{"formula": "dehydrated amorphous SiO2 surface exposing strained silicon atoms and bearing 1.4 free OH groups per square nanometer", "case": "C atom (bonded to H and 2 C; one of 5 alike) of intact adsorbed benzaldehyde, coverage 0.69 per nm²", "xc": "r2SCAN on r2SCAN+rVV10 geometries", "remark": "one small patch, and a learned potential made the glass; the surface is metastable, as it has a lower form; at best metastable, as a reacted form is lower; less sure, as electrons probably drifted into a level that the hole pulls down", "Bader charge on C in the core-hole state, including the charge of the hole [e]": -1.21, "adsorbate's uptake of Bader electrons in response to core ionisation (overstates the charge transfer)": 0.13}